DFT results

Task: estimate the r²SCAN+SOC result for the (100) surface of RuIr5 in Cmmm (5.7 Å film).
Answer: density of states within about 0.2 eV of the Fermi energy 1.150 states/eV per atom

Q: What does r²SCAN give for the (001) surface of Sr2AlO4 in I4/mmm (6.2 Å film)?
A: The density of states within about 0.2 eV of the Fermi energy is 1.079 states/eV per atom.

Q: What does HSE give for Zn5Hf4Sc(101) in P4/mmm (slab thickness = 9.6 Å)?
A: The density of states within about 0.2 eV of the Fermi energy is 0.577 states/eV per atom.

Task: estimate the GGA-PBEsol result for Pd5PtGeSi2 in Amm2.
Answer: density of states within about 0.2 eV of the Fermi energy 0.202 states/eV per atom, arithmetic mean of the Voigt and Reuss shear moduli 52.18 GPa, polycrystalline Young's modulus (Hill) 143.8 GPa, Poisson's ratio (Voigt–Reuss–Hill average) 0.378, polycrystalline P-wave velocity 4.914 km/s and speed of sound (shear waves, polycrystal) 2.176 km/s

Q: What does HSE give for ZnY6Se5(010) in C2/m (slab thickness = 18.2 Å)?
A: The density of states within about 0.2 eV of the Fermi energy is 0.311 states/eV per atom.

Q: What does GGA-PBEsol give for the (100) surface of Hf3Si2 in P4/mbm (17.4 Å film)?
A: The density of states within about 0.2 eV of the Fermi energy is 0.768 states/eV per atom.

Task: estimate the MS-PBEl result for a (101) film of V5W4Ru (about 9 Å thick ({510} on the underlying cubic axes)).
Answer: density of states within about 0.2 eV of the Fermi energy 0.906 states/eV per atom

Q: What does r²SCAN give for Al4Ni2RhIr(110) in P4/mmm (slab thickness = 4.1 Å) (remark: doubtful)?
A: The density of states within about 0.2 eV of the Fermi energy is 0.480 states/eV per atom.

Task: estimate the r²SCAN result for Mn2YSi(11-20) in R3m (slab thickness = 7.7 Å) (remark: doubtful).
Answer: density of states within about 0.2 eV of the Fermi energy 0.654 states/eV per atom, spin polarization around the Fermi energy 2.83 % and highest spin moment of any atom 3.176 μ_B

Task: estimate the r²SCAN result for InZn2Au2(100) in P4/mbm (slab thickness = 7.8 Å).
Answer: density of states within about 0.2 eV of the Fermi energy 0.333 states/eV per atom

Q: What does GGA-PBEsol give for SnZrScC(11-20) in P6_3mc (slab thickness = 5.0 Å)?
A: The density of states within about 0.2 eV of the Fermi energy is 0.900 states/eV per atom.

Q: What does HSE give for Ga5MoSc2(100) in I4mm (slab thickness = 15.3 Å)?
A: The density of states within about 0.2 eV of the Fermi energy is 0.299 states/eV per atom.

Q: What does mBEEF give for the (001) surface of Mg2YPd in Cmcm (16.5 Å film)?
A: The density of states within about 0.2 eV of the Fermi energy is 0.500 states/eV per atom.

Q: What does GGA-PBEsol give for a film, in (11-20) orientation, of GaAuZr (~9 Å thick)?
A: The density of states within about 0.2 eV of the Fermi energy is 0.924 states/eV per atom.

Task: estimate the GGA-PBEsol result for CuCo2Ti2(100) in P4/mbm (slab thickness = 13.3 Å).
Answer: density of states within about 0.2 eV of the Fermi energy 0.901 states/eV per atom

Task: estimate the PBEsol+SOC result for VTi4N4 in I4/m.
Answer: density of states within about 0.2 eV of the Fermi energy 0.474 states/eV per atom

Task: estimate the HSE result for the (100) surface of BaAuAl2Ge in I4mm (6.6 Å film).
Answer: density of states within about 0.2 eV of the Fermi energy 0.381 states/eV per atom

Q: What does HSE give for MoTa(010) in C2/m (slab thickness = 9.0 Å)?
A: The density of states within about 0.2 eV of the Fermi energy is 0.643 states/eV per atom.

Task: estimate the r²SCAN result for AlZnCuPd(110) in F-43m (slab thickness = 4.2 Å) (remark: doubtful: the k-mesh, or the interpolation on it, may be too coarse).
Answer: density of states within about 0.2 eV of the Fermi energy 0.521 states/eV per atom

Q: What does DFT-LDA give for RuPu(110) in Pm-3m (slab thickness = 14.1 Å) (remark: doubtful)?
A: The density of states within about 0.2 eV of the Fermi energy is 2.810 states/eV per atom, the spin polarization around the Fermi energy is 76.37 % and the highest spin moment of any atom is 4.751 μ_B.

Task: estimate the r²SCAN+SOC result for Al3RhNb2(10-10) in P6_3/mmc (slab thickness = 13.5 Å).
Answer: density of states within about 0.2 eV of the Fermi energy 0.471 states/eV per atom

Task: estimate the r²SCAN+rVV10 result for AgAu(11-20) in P-6m2 (slab thickness = 8.6 Å).
Answer: density of states within about 0.2 eV of the Fermi energy 0.331 states/eV per atom

Q: What does GGA-PBEsol give for InSrN(100) in P4/nmm (slab thickness = 9.6 Å) (remark: doubtful)?
A: The density of states within about 0.2 eV of the Fermi energy is 0.259 states/eV per atom.

Q: What does r²SCAN give for Cu4Sc3Si2 in P-62m?
A: The density of states within about 0.2 eV of the Fermi energy is 0.498 states/eV per atom.

Task: estimate the DFT-LDA result for Ir8BaP4(110) in I4/m (slab thickness = 22.0 Å).
Answer: density of states within about 0.2 eV of the Fermi energy 0.409 states/eV per atom

Q: What does HSE give for CuNb2Ti(110) in P4mm (slab thickness = 4.6 Å)?
A: The density of states within about 0.2 eV of the Fermi energy is 0.809 states/eV per atom.

Task: estimate the DFT-LDA result for a (001) film of ScZrBi (about 8 Å thick (on the ordered crystal's own axes), with Lu for the outermost Sc).
Answer: density of states within about 0.2 eV of the Fermi energy 0.813 states/eV per atom

Q: What does HSE give for a film, in (100) orientation, of CuAg2Mg (~10 Å thick ({110} of the parent tetragonal lattice), outermost Ag replaced by Cd)?
A: The density of states within about 0.2 eV of the Fermi energy is 0.243 states/eV per atom.

Task: estimate the r²SCAN result for ZnRh2Y2 in C2/c.
Answer: density of states within about 0.2 eV of the Fermi energy 0.495 states/eV per atom

Task: estimate the GGA-PBEsol result for Zn2RhIr2Y3Mg in Amm2.
Answer: density of states within about 0.2 eV of the Fermi energy 0.523 states/eV per atom, arithmetic mean of the Voigt and Reuss shear moduli 39.08 GPa, polycrystalline Young's modulus (Hill) 105.0 GPa, Poisson's ratio (Voigt–Reuss–Hill average) 0.343, polycrystalline P-wave velocity 4.294 km/s and speed of sound (shear waves, polycrystal) 2.097 km/s

Task: estimate the MS-B86bl result for ScMg4Ca3(110) in P4/mmm (slab thickness = 5.3 Å) (remark: doubtful).
Answer: density of states within about 0.2 eV of the Fermi energy 0.991 states/eV per atom

Task: estimate the HSE result for the (110) surface of Sr3Cu2In4 in C2/m (12.9 Å film) (remark: doubtful: the cells may differ in a second way, such as a distortion that only some of them made, so their differences needn't come from the stated change).
Answer: density of states within about 0.2 eV of the Fermi energy 0.594 states/eV per atom